According to PBEsol ΔSCF on r²SCAN+rVV10 geometries, a Hf atom (in Cl3Hf; bonded to 3 Cl, and to O and Ru of the surface) of the adsorbed product of the step HfCl4 → HfCl3* + Cl* on Ru(0001), with a quarter layer of O in hcp hollows (2×2) (coverage 0.99 per nm²) (remark: its lab check passed, but had no case like this; its calibration, in a metal, may not carry over; the product may have lower forms; less sure for a transition metal in a compound) has a core-level Hf 4f7/2 binding energy (from the Fermi level, calibrated to one measured line) of 15.40 eV.